DFT results

Calculations on a two-dimensional (2D) nanosheet of CoNbTe$_{2}$ (+2% biaxial strain in its plane) with PBEsol yield a work function of 4.54 eV. Calculations on 24R-SiC with SCAN (remark: doubtful: it includes the strain energy of another functional's geometry) yield an E$_{f}$ of -0.34 eV/atom. As measured, SiC (phase not stated) has a formation enthalpy of -65.3 kJ/mol (298 K).